We ran PBEsol on CrPt10W (I4/mmm, #139) (remark: doubtful) and found that its magnetic moment is 0.1 Bohr magnetons per atom.